Simulation summary

Q: What does rev-vdW-DF2 give for P(CH₃)₃(a) → P(CH₃)₂(a) + CH₃(a) on the copper (111) surface?
A: The C-P distance in the transition state (breaking bond) is 2.58 Å, the magnitude of the transition state's imaginary frequency (rigid slab) is 226 cm-1, the net Bader charge on the adsorbate in the transition state is -0.02 e and the zero-point correction to the forward barrier is -0.08 eV.